the reaction H2* → 2 H* on Rh(211) precovered with 2.2 hfac per nm² (1.78 nm² cell, hfac: hexafluoroacetylacetonate) was studied in r²SCAN+rVV10//rev-vdW-DF2 (remark: the same calculation in rev-vdW-DF2 missed its lab check on clean surfaces' barriers; it may split as it lands; the search may have missed a lower arrangement of the layer; the slab's lower magnetic state isn't used), where its activation energy from the adsorbed reactant equals 0.01 eV.
Within RPBE//rev-vdW-DF2, the reaction Al(CH3CH(CH2)CH3)2(dmap)* → Al(CH3CH(CH2)CH3)2* + dmap* on Al/Cu-terminated θ-CuAl2(101) (dmap: 1-dimethylamino-2-propoxide) (remark: the surface itself rearranges; DFT didn't follow the whole path) is found to have an activation energy from the adsorbed reactant of 1.13 eV and an apparent activation energy relative to the gas-phase reactant of 1.20 eV.
the reaction Hf(NH2)CpCl2* → Hf(NH2)CpCl* + Cl* on Hf/N-terminated HfN(100) was studied in r²SCAN+rVV10//rev-vdW-DF2 (remark: the same calculation in rev-vdW-DF2 missed its lab check), where its activation energy from the adsorbed reactant equals 0.32 eV.
the reaction SiFCH3* → CH3* + SiF* on Co/Si-terminated CoSi2(110) was studied in r²SCAN+rVV10//rev-vdW-DF2 (remark: the same calculation in rev-vdW-DF2 missed its lab check), where its activation energy from the adsorbed reactant equals 0.94 eV.
the reaction Ru(Me-amd)2(CO)2* → Ru(Me-amd)2(CO)* + CO* on Ru(10-15) precovered with 5.9 NH per nm² (1.69 nm² cell, Me-amd: N,N'-dimethylacetamidinate) was studied in rev-vdW-DF2 (remark: this method missed its lab check on clean surfaces' barriers; the layer rearranges into a higher form than its reference, and a lower one may exist; the search may have missed a lower arrangement of the layer), where its activation energy from the adsorbed reactant equals 0.34 eV and its change in apparent activation energy relative to the clean surface, both measured from the gas phase equals 2.67 eV.
the reaction cyclo[CCCHCHCH]* → CCHCHCHC* on Mo(110) precovered with 10.7 O per nm² (supercell area of 1.12 nm²) was studied in RPBE//rev-vdW-DF2 (remark: the layer has a lower arrangement that the search missed), where its activation energy from the adsorbed reactant equals 0.83 eV and its change in apparent activation energy relative to the clean surface, both measured from the gas phase equals 0.87 eV.
Within RPBE//rev-vdW-DF2, the reaction Ir(MeCp)(cod)* → Ir(cyclo[CCH2CH2CHCHCH2CH2CH])(MeCp)* + H* on Ir(111) precovered with 3.7 NH per nm² (1.61 nm² cell, cod: 1,5-cyclooctadiene) (remark: the layer has a lower arrangement that the search missed; the search may have missed a lower arrangement of the layer; the reactant is unbound in this method, so this means little) is found to have an activation energy from the adsorbed reactant of 1.68 eV.
Within rev-vdW-DF2, the splitting of surface-bound SiH3Cl into adsorbed SiH2Cl and one hydrogen adatom on the silicon-terminated (10-12) face of TaSi2 precovered with 9.2 chlorine atoms per square nanometer (supercell area of 1.53 nm²) (remark: this method missed its lab check on clean surfaces' barriers; the surface itself rearranges; the layer rearranges into a lower form than its reference; the layer has a lower arrangement that the search missed; the barrier may be too high, as the path starts above the reactants' lowest state; counts from the reactant's rearranged layer; the top may be too high, as its layer is in a higher form than the reactant's; may include a further rebuilding of the surface; the layer is metastable) is found to have an activation energy from the adsorbed reactant of 1.58 eV.
Within RPBE//rev-vdW-DF2, the reaction Al(EtCp)(CH3)2* → Al(CH3)2* + (EtCp)* on Al/Ru-terminated RuAl(110) (remark: an adsorbate's ring lies on the surface, and has nearly left its metal; further bonds break past the saddle; the top lies below the separated reactants or products) is found to have an activation energy from the adsorbed reactant of -0.02 eV.
Within optB88-vdW//rev-vdW-DF2, the elementary reaction cyclo[CH(SiCl3)CHCHCHCH]_ads → cyclo[CH(SiCl2)CHCHCHCH]_ads + Cl_ads over Si/Ti-terminated C54-type TiSi2(131) (axis setting a < b < c) (remark: the same calculation in rev-vdW-DF2 missed its lab check) is found to have an activation energy from the adsorbed reactant of 0.44 eV and an apparent activation energy relative to the gas-phase reactant of -1.46 eV.
the reaction SiH3N(CH3)2* → SiH2N(CH3)2* + H* on Si-terminated tetragonal MoSi2(112) precovered with 1.8 C6H6 per nm² (1.65 nm² cell) was studied in optB88-vdW//rev-vdW-DF2 (remark: the same calculation in rev-vdW-DF2 missed its lab check on clean surfaces' barriers; an adsorbed state may be short-lived; the barrier may be too high, as the path starts above the reactants' lowest state), where its activation energy from the adsorbed reactant equals 0.71 eV.
Within optB88-vdW//rev-vdW-DF2, the reaction Sc(N(CH3)2)3* → Sc(CH3NCH2)(N(CH3)2)2* + H* on Al/Sc-terminated Al3Sc(111) precovered with 6.9 CH3 per nm² (2.03 nm² cell) (remark: the same calculation in rev-vdW-DF2 missed its lab check on clean surfaces' barriers) is found to have an activation energy from the adsorbed reactant of 1.32 eV and an apparent activation energy relative to the gas-phase reactant of -0.17 eV.
Within r²SCAN+rVV10//rev-vdW-DF2, the reaction AlBr* → Al* + Br* on Al-terminated D023-ZrAl3(110) (remark: the same calculation in rev-vdW-DF2 missed its lab check) is found to have an activation energy from the adsorbed reactant of 0.36 eV and an apparent activation energy relative to the gas-phase reactant of -2.02 eV.
IrCl(CO)3* → IrCl(CO)2* + CO* over IrAl(110) terminated by Al and Ir, CH3CH(CH2)CH3 precoverage 2.0 nm⁻² (supercell area of 1.02 nm²) was studied in r²SCAN+rVV10//rev-vdW-DF2 (remark: the same calculation in rev-vdW-DF2 missed its lab check on clean surfaces' barriers; a bond is so stretched that an adsorbate may be little more than its pieces; an adsorbed state may be short-lived; it may split as it lands; further bonds break past the saddle), where its activation energy from the adsorbed reactant equals 0.53 eV.
Within optB88-vdW//rev-vdW-DF2, the reaction Al(CH2CHCH2)(N(CH3)2)2* → Al(N(CH3)2)2* + CH2CHCH2* on Al-terminated Ni2Al3(10-11) (remark: the same calculation in rev-vdW-DF2 missed its lab check; the barrier may be too low, as DFT didn't follow the whole path; the barrier may be far too high, as the path may not begin at the reactant's lowest pose) is found to have an activation energy from the adsorbed reactant of 0.62 eV and an apparent activation energy relative to the gas-phase reactant of -2.85 eV.
the reaction SiF* → F* + Si* on Si-terminated ZrSi2(021) (axes c < a < b) was studied in r²SCAN+rVV10//rev-vdW-DF2 (remark: the same calculation in rev-vdW-DF2 missed its lab check), where its activation energy from the adsorbed reactant equals 1.29 eV.